Computed values

compound	system	method	remark	transition level above valence band of monoclinic HfO2 (+3/+2) [eV]
(V_O + H) near the interface of amorphous SiO2 with overlying monoclinic HfO2(001)	2.5 Å from interface 1 in m-HfO2	r²SCAN	one site in one model; a metastable level in HSE06; the passivant doesn't stay bonded at the defect; its depth differs with its charge; the same calculation in HSE06 missed its lab check	2.52